First-principles data

formula	symmetry	system	method	result
CoAgSn4	C2/c	-	r2SCAN meta-GGA	magnetic moment at the Co site 0.83 Bohr magnetons
wurtzite-derived N3PZn2	-	-	r2SCAN meta-GGA	electron effective mass along the c axis 0.31 m0; electron effective mass along b 0.33 m0; electron m* (∥ a) 0.37 m0
CPdRuY2	#123	99Ru Mössbauer spectrum	r2SCAN meta-GGA	chemical isomer shift of Ru relative to ruthenium metal 0.02 mm/s; quadrupole coupling eQV_zz at the Ru site -2.33 mm/s; electric field gradient (EFG) Vzz at ruthenium nuclei -30.1 ×10²¹ V/m²; EFG asymmetry (Ru) 0.00
NbRuB	P-62m	-	r2SCAN meta-GGA	Ru quadrupolar coupling constant CQ (absolute value) 74.3 MHz; max. NQR freq. (Ru) 21.2 MHz
AuSn5Te4	#139	-	r²SCAN+rVV10	PDOS(EF) of gold 5d orbitals per eV per atom of Au 0.063; PDOS(EF) of tin 5s orbitals per eV per atom of Sn 0.062; PDOS(EF) of tin 5p orbitals per eV per atom of Sn 0.32; PDOS(EF) of tellurium 5s orbitals per eV per atom of Te 0.017; PDOS(EF) of tellurium 5p orbitals per eV per atom of Te 0.15
CaF6Se	#148	-	r2SCAN meta-GGA	bulk modulus 12 GPa
C12H36Cl2MoP4	#121	-	r²SCAN+rVV10 shifted to the HSE06 gap	refractive index n (λ → ∞) 1.75; clamped-ion dielectric permittivity ε(∞) 3.06; index of refraction n for 589 nm light 1.79; birefringence in the long-wavelength limit 0.024; refractive-index anisotropy at 589 nm 0.032; optical absorption edge at 1 μm⁻¹ (direct transitions only) 2.57 eV
CaVO(AsO4)	P21	-	r2SCAN meta-GGA	B/G 1.54; speed of sound (longitudinal) 6.11 km s⁻¹; transverse sound velocity 3.60 km s⁻¹; average acoustic velocity 3.99 km s⁻¹; Debye temperature (ΘD) 515 K; glass limit of κ_lat 1.4 W/mK